compound; space group; system; theory; result; measured
MnS₂; Pa-3; -; LDA; "electronic density of states near the Fermi level (within about 0.4 eV) 0.753 states/eV per atom; spin polarization near the Fermi level -91.96 %; largest single-site spin moment (m_max) 1.045 μB"; MnS2 (pyrite, Pa-3): ordered moment 5 μB (for Mn)
ordered AlSe₀.₅S₀.₅; P-3m1; P3m1 ordered phase, 0% dissimilar pairs; PET-MAD-S 1.6+D3(BJ) (machine-learned potential); energy measured from that of the P-6m2 ordering with an unlike-pair fraction of 33% 0.120 meV per atom; -
CSi; P-6m2; -; PBEsol; "polycrystalline shear modulus in the Voigt-Reuss-Hill approximation 158.8 GPa; Young's modulus (Voigt–Reuss–Hill average) 376.7 GPa; second-order elastic constant C11 476.9 GPa; second-order elastic constant C12 89.60 GPa; second-order elastic constant C13 32.95 GPa"; CSi (α, P63mc): shear modulus 179 GPa, Young's modulus 410 GPa (ceramic, sintered)
Bi₂SnTe₄; -; 2D form; PBEsol; calculated smallest valence-to-conduction band gap at the same k-point 0.905 eV; -
V2AsPO8; I-4; on the lattice of Al2AsPO8; LDA+U; net magnetization 0.33 μB/atom; -
Al₂CNTi₄; P-3m1; (10-10) biaxial strain, ε = -3.6%; PBEsol; "cell length c 13.07 Å; crystal density 4.484 g cm⁻³; average nearest-neighbor distance 2.215 Å; min. C–1NN distance 2.048 Å; first-shell C bond distance (max.) 2.093 Å; perpendicular strain ε⊥ along the (10-10) normal 2.017 %"; unstrained Ti2AlC0.5N0.5 (alloy, hexagonal, P63/mmc): density 4.2 g/cm³ (polycrystal, experimental density)
Br₆OsTl₂; Fm-3m; at the lattice parameters of K₂OsBr₆; PBEsol; "electronic density of states near the Fermi level (within about 0.2 eV) 0.508 states/eV per atom; spin polarization near the Fermi level -94.76 %; largest single-site spin moment (m_max) 1.119 μB"; -
AlBiO₃; R3m; (0001) biaxial strain, ε = -1.5%; PBEsol; cell volume per atom 10.9 Å³ per atom; -